DFT results

## dimer-reconstructed Si(100)-(2×1) surface with each dimer atom capped by one H, etch step (*Si)SiCl3 + HCl(g) → *SiH + SiCl4(g) (HCl breaking the last Si-Si back bond; once the site has reacted with 2 HCl), 1.18 nm² supercell
HSE06-D3(BJ)//r2SCAN+rVV10 results
remark: r2SCAN+rVV10 missed its lab check on barriers; a lower path may exist; other bonds change too
activation energy from the adsorbed state: 2.32 eV
ΔETS (relative to the separated reactants): 2.12 eV
reverse activation energy from the adsorbed products: 1.60 eV

## polar orthorhombic (Pca21) HfO2 with Si on 6.25% of the cation sites and uncompensated vacancies on 3.12% of the O sites, stress-free, one quasi-random Hf30Si2O62 cell, single domain, axis 1 the long one and 3 along the polarization as counted from fluorite
r2SCAN meta-GGA results
remark: not checked against measurements
piezoelectric stress coefficient e33: -1.53 C m⁻²
piezoelectric stress coefficient e31: -1.51 C m⁻²
piezoelectric stress coefficient e32: -0.98 C m⁻²
piezoelectric stress coefficient e15: -0.29 C m⁻²
piezoelectric stress coefficient e24: 0.92 C m⁻²

## Si3N4(0001) (β phase, clean surface), band of the torsion of CH3 bonded to C (mixed with the torsion of CH3 bonded to N; one mode per cell) at the reacting site after the step Hf(NEtMe)4 → Hf(NEtMe)3* + NEtMe*, 1.5 nm² surface cell
DFT (PBEsol) results
remark: such values missed their lab check in r2SCAN+rVV10; the product may have lower forms; less sure, as it couples to atoms that were held
vibrational frequency in the harmonic approximation: 293 cm^-1

## gas-phase dissociative electron attachment e⁻ + Mg(NHMe)2 → Mg(NHMe)⁻ + NHMe
CCSD(T)//ωB97X-D3(BJ) results
remark: not checked against measurements
thermodynamic threshold energy at 0 K: 2.12 eV

## sapphire (Al2O3), C replacing O neighboring N replacing O, charge +2, spin 1/2, about C1 symmetry, nucleus: Al with 5 O at 1.84 to 1.99 Å and 1 C at 2.15 Å, 2.15 Å from the atom with the most spin
HSE06 hybrid DFT results
e²qQ/h of ²⁷Al: 4.93 MHz
electric field gradient asymmetry parameter: 0.06
net spin within the atom's Voronoi cell: 0.032 electrons
l = 0 projected spin population in the atom's PAW sphere: 0.004 electrons
atomic p spin population ρp (PAW sphere): 0.011 electrons
atomic d spin population ρd (PAW sphere): 0.008 electrons

## lone aluminum adatom at a B step on Al(111) whose edge has silicon in every second site
RPBE results
remark: the added element's arrangement is assumed
step-foot site energy referenced to the terrace: -0.554 eV

## a free-standing (111) film of 5 cation layers cut from polar orthorhombic (Pca21) ZrO2, polar axis c, with 4 × (O replaced by NH) on each face per 46 Å² cell
r2SCAN+rVV10 results
remark: not checked against measurements; sensitive to the arrangement of H
E_vac(P+ face) − E_vac(P− face): -1.27 eV
IP − IP_bare (each from the bulk valence band edge and averaged over both faces): -1.96 eV

## wurtzite-type Al0.67Sc0.33N(0001) capacitor with N-terminated TaN(111) electrodes at zero bias, film thickness 8 cation planes, less abundant cation ordered in zigzag chains, rock-salt-structured TaN strained in-plane to match the film, atomically sharp interfaces, single-domain state
r2SCAN+rVV10 results
remark: not checked against measurements; the electrode is strained by up to 5.4%; an electrode reconstructed
out-of-plane polarisation at the film centre normalised to the bulk value: 101 %

## an O vacancy near the interface of amorphous SiO2 on amorphous InGaZnO4 (model 2), 2.3 Å into the amorphous InGaZnO4 from interface 1, total charge +1, reaction: H in the O vacancy → the vacancy + H on a nearby anion
HISS + transition-state theory with a kT/h prefactor results
remark: one path at one site in one model; may include a change elsewhere in the stack; the products have a lower arrangement; the end differs between HSE06 and r2SCAN; not checked against measurements
log10 k_−1 (k_−1 in s⁻¹, reverse step, ZPE-corrected) at 125 °C: -12.1
log10 k_−1 (k_−1 in s⁻¹, reverse step, ZPE-corrected) at 400 °C: -1.7

## hydroxylated monoclinic HfO2 (-111) facet with 2.3 terminal OH and 2.3 μ-OH groups per nm², Cl atom (in Cl3Hf; bonded to Hf, and to Hf of the surface; Cl-Hf 2.50 Å, Cl-surface Hf 2.69 Å) of the adsorbed product of the step O-H* + HfCl4 → O-HfCl3* + HCl, areal coverage of 0.76 per square nanometer
r2SCAN+rVV10 results
remark: the product may have lower forms
height above the topmost non-hydrogen atom of the adsorbate-free surface: 1.0 Å

## the gas-phase dissociative electron attachment e⁻ + NH2OH → H2NO + H⁻, parent molecule: hydroxylamine
r2SCAN-D4//ωB97X-D3(BJ) results
remark: not checked against measurements
thermodynamic threshold energy at 0 K: 2.26 eV

## the gas-phase dissociative electron attachment e⁻ + Si(NH2)(OMe) → Si(NH2)⁻ + OCH3
ωB97M-V//ωB97X-D3(BJ) results
remark: not checked against measurements; a ground state's spin is unsure
thermodynamic threshold energy at 0 K: 4.70 eV

## a 6-atom Ag cluster on bare β-Mo2N(001), unreacted with the surface
DFT (PBEsol) results
remark: the same calculation in r2SCAN+rVV10 missed its lab check
energy of the heaped or upright form less the flat-lying form: 0.89 eV

## pristine ruthenium (0001) substrate, C atom (in C2H5; bonded to 2 H and C, and to 3 Ru of the surface) of reacted GaEt3 (split into C2H5Ga (on Ru) and 2 × C2H5 (on Ru)), areal coverage of 0.99 per square nanometer
r2SCAN ΔSCF on r2SCAN+rVV10 geometries results
remark: not checked against measurements; other products may be lower
core-level C 1s binding-energy shift (relative to C bonded to 2 H, C and Ga in gaseous GaEt3, after adding the adsorbate-free surface's work function): 0.02 eV
initial-state part of the C 1s shift (relative to C bonded to 2 H, C and Ga in gaseous GaEt3, after adding the adsorbate-free surface's work function): 3.03 eV
final-state (screening) part of the C 1s shift (relative to C bonded to 2 H, C and Ga in gaseous GaEt3, after adding the adsorbate-free surface's work function): -3.01 eV

## (101)-oriented α-cristobalite SiO2 with 4.9 single surface silanol groups per square nanometer, etch step (*NH)(*O)2SiF + H2O(g) → (*NH)(*O)SiF(OH) + *OH (H2O breaking the Si-O back bond; NH in place of one of the site's O neighbours), cell area 1.63 nm²
r2SCAN+rVV10 results
remark: charges from the smooth valence density
Σq_Bader (gas-derived atoms, TS): -0.06 e
total Bader charge of the gas-derived atoms in the adsorbed product state: -0.10 e

## CoSi2, close-packed B-type step (triangular microfacet) on the (111) surface, fluorite-type, no reconstruction, one-trilayer-high step from the (110) vicinal surface, 4.3 Å wide terraces with full Si-Co-Si termination, edge termination ranked third in stability by PBEsol at the midpoint of the chemical potential range, minimum coordination number 4 (on Co), Si-deficient by 1 atom per period with respect to the crystal and its terraces
LDA on rescaled PBEsol geometries results
remark: the same calculation in r2SCAN+rVV10 missed its lab check
step formation energy per period at chemical potentials midway between the elemental limits: 1837 meV
step energy per unit length at chemical potentials midway between the pure-element limits: 491.4 meV/Å
cobalt-rich step-edge formation energy per repeat (μ_Co at its pure-element value): 1375 meV
silicon-rich step-edge formation energy per repeat (μ_Si at its pure-element value): 2299 meV

## twin boundary on (21-31) in WC-type TaN
r2SCAN meta-GGA results
remark: not checked against measurements
ideal work of separation referenced to relaxed pristine surfaces: 3.83 J m⁻²
bulk cleavage energy on the grain boundary planes: 6.72 J m⁻²

## Pt cluster with 5 atoms on Ta(110), most stable of the structures adsorbed flat
r2SCAN+rVV10 results
shortest Pt-Pt bond length in the cluster: 2.79 Å
distance to the nearest surface Ta atom: 2.54 Å
net Bader charge of the cluster: -4.54 e
total Hirshfeld spin moment of the cluster: 0.0 μB
energy to detach the cluster from the support with its shape held frozen (positive if bound): 29.81 eV

## SrTiO3 (Pm-3m), cubic perovskite structure, in tension along [110], other stresses relaxed
r2SCAN meta-GGA results
remark: in r2SCAN the structure is unstable, or nearly so, even before it's strained; run without spin, though a magnetic state lies lower at the highest stress
volume change at 1% tensile strain: 0.5 %
volume change at 2.5% tensile strain: 1.4 %
volume change at 5% tensile strain: 2.8 %
volume change at 7.5% tensile strain: 4.4 %
volume change at 10% tensile strain: 6.0 %
volume change at 12.5% tensile strain: 7.7 %

## the gas-phase dissociation SiF(OH)3⁺ → SiF(OH)2 + OH⁺
ωB97M-V//ωB97X-D3(BJ) results
remark: not checked against measurements
energy of dissociation at 0 K: 7.50 eV

## interstitial O solute at the asymmetric 52.2° Σ75 (3 -4 0)/(2 -11 10) boundary in fcc Rh, site no. 116 of 164 in order of increasing energy from a machine-learning potential, 0.92 solutes per nm²
r2SCAN meta-GGA results
d_min(O-Rh): 1.97 Å
net atomic charge of the O solute from Bader analysis: -0.89 e
V_Voronoi(O solute): 11.5 Å^3

## gaseous tetraethyltin (SnEt4), C atom (bonded to 2 H, C and Sn; one of 4 alike), isolated gas-phase molecule
HSE06 ΔSCF on r2SCAN+rVV10 geometries results
C 1s CEBE (vs. vacuum, calibrated to one measured line): 289.50 eV
C 1s core-level shift with respect to C bound to 4 H atoms in gaseous CH4: -1.34 eV

## substitutional P on the Sn site in freestanding 1T-SnS2 monolayer
r2SCAN+rVV10 results
remark: a lower bound, as the guest's own compounds aren't counted; not checked against measurements
charge-neutral formation energy, Sn-rich limit, P from black phosphorus: 2.23 eV
charge-neutral formation energy, S-rich limit, P from black phosphorus: 0.85 eV

## aqueous [Cr(HO2)(H2O)5]²⁺ ion, octahedral, quartet, ligand bound by 1 O, protonated at O; ligand, in any protonation state: peroxide
B3LYP-D4/C-PCM with no outer waters results
bond distance R(Cr–O) to the ligand: 1.883 Å
d_min(Cr–OH2): 2.010 Å
length of the longest chromium–water bond: 2.064 Å